* gas-phase reaction Zr(OH)4 → Zr(OH)3 + OH: PBE0-D3(BJ) (remark: not checked against measurements) bond dissociation enthalpy, ΔH_298 504.3 kJ mol⁻¹, ΔS<sub>rxn</sub> at 298 K and 1 bar 125 J/(mol K)
* the gas-phase reaction RuBr3 → RuBr2 + Br: ωB97M-V//PBE0-D3(BJ) (remark: not checked against measurements; spin-orbit coupling is treated only roughly) bond dissociation enthalpy, ΔH_298 175.1 kJ mol⁻¹, G(products) − G(reactants) at 298 K and 1 bar 144 kJ mol⁻¹, G(products) − G(reactants) at 500 K and 1 bar 121 kJ mol⁻¹, G(products) − G(reactants) at 700 K and 1 bar 99 kJ mol⁻¹